Simulation summary

crystal & space group & method & remark & result \\
\hline
SnHgS$_{2}$ & P3m1 & GGA-PBEsol & doubtful: it relaxed to a cell whose proportions differ from the given one's by over 8% & stiffness matrix element C44 -2.94 GPa \\
Zr2RuZn2 & I4/mmm & PET-OMat-S (machine-learned potential) & - & stiffness matrix element C44 22.94 GPa; isotropic Poisson ratio (VRH) 0.365; v$_{L}$ (polycrystal) 4.474 km s⁻¹; aggregate shear-wave velocity V$_{S}$ 2.064 km s⁻¹; Θ$_{D}$ (elastic) 265.5 K \\